DFT results

| crystal | space group | case | functional | remark | result |
|---|---|---|---|---|---|
| Al$_3$AsIr$_4$K | P4/nmm | - | r2SCAN+rVV10 | - | B$_0$ 78 GPa |
| Hf$_2$InO$_{12}$Rb$_4$SnTa | P3m1 | - | G₀W₀@r2SCAN (with r2SCAN's spin-orbit coupling added) | - | computed minimum direct band gap (G0W0+SOC) 5.36 eV; computed direct QP gap minus fundamental QP gap (G_0W_0, SOC included) 0.00 eV |
| As$_2$Ge$_5$Pt | P-1 | - | r2SCAN+rVV10 | - | net spin moment 0.00 μB/atom |
| AlBe$_3$CuO$_5$ | P6$_3$mc | - | r2SCAN+U | - | B$_0$ 208 GPa |
| Pd11Ag24I | Cm | - | r²SCAN | - | volume per atom 16.8 A^3/atom |
| WFe42Si13As2 | I4mm | - | r²SCAN | the magnetic order is undecided | largest atom-resolved magnetic moment 2.94 μ_B; saturation magnetic polarisation J$_s$ 1.62 T; magnitude of the spin polarization at the Fermi level 31 %; FM stabilisation energy against the most favourable competing order 0.0 meV per magnetic atom |
| antifluorite Na$_2$O | - | Ca dopant on a Na site | a hydrogen-like model (on r2SCAN's band mass) | a hydrogen-like estimate | HSE06 dopant donor ionization energy E$_C$ − E$_D$ 0.12 eV; distance of the deepest charge transition level from the closer band edge, calculated with HSE06 0.12 eV |
| O$_{10}$S$_2$SnSr$_6$Zr$_2$ | P-1 | (100) face | r²SCAN | - | surface energy γ 0.38 J/m2 |
| As$_2$MgN$_2$Th$_2$Zn | P-4m2 | - | r²SCAN | - | crystal density 7.78 g/cm^3; E$_{compound}$ − E$_{competing}$ phases -15 meV atom⁻¹; energy of cohesion 5.22 eV atom⁻¹ |
| Mn2C | Pnnm | - | r²SCAN | - | largest atom-resolved magnetic moment 2.55 μ_B; saturation magnetic polarisation J$_s$ 1.95 T; magnitude of the spin polarization at the Fermi level 13 %; FM stabilisation energy against the most favourable competing order 75 meV per magnetic atom |
| SrBAsO5 | P31 | - | r²SCAN | - | computed bandgap 4.49 eV |
| AgLi$_2$Mn$_2$SiTe$_6$ | C2 | - | r²SCAN | - | crystal density 4.68 g/cm^3; E$_{compound}$ − E$_{competing}$ phases 54 meV atom⁻¹; energy of cohesion 3.06 eV atom⁻¹; electronic DOS g(E$_F$) 0.29 per eV per atom |